Computed values

When the (10-10) surface plane of titanium copper silicide (Ti2Cu3Si) (P6_3/mmc, no. 194) (4.2 Å thin film) is calculated with HSEsol (remark: doubtful: the result may have an error that comes from the set-up or the analysis), the highest spin magnetic moment among all atomic sites is 1.373 μ_B.